crystal, space group, system, theory, remark, ionization energy [eV]
CaO2(010) surface, "C2/c, monoclinic", 3.5 Å film, GGA-PBEsol, -, 5.22
Ba2Sn3O8(110) surface, "C2/m, monoclinic", 5.7 Å film, HSE12, -, 6.13
ZrSe2I2, -, "P-on-Se substitution (P_Se) (site 1 of 2) in a sheet, 1 in 12", WC, doubtful, 5.29
MgSnZn2O4(010) surface, "Cm, monoclinic", 8.4 Å film, GGA-PBEsol, "doubtful: the cells may differ in a second way, such as a distortion that only some of them made, so their differences needn't come from the stated change", 4.25